First-principles data

| formula | symmetry | system | functional | average nuclear shielding constant of fluorine-19 [ppm] | spread of ¹⁹F σ_iso over crystallographic sites [ppm] |
|---|---|---|---|---|---|
| BaPdF4 | I4/mcm | element: F | PBEsol | 570 | 0 |
| rhombohedral YOF | R-3m | element: F | r2SCAN-L | 234 | 0 |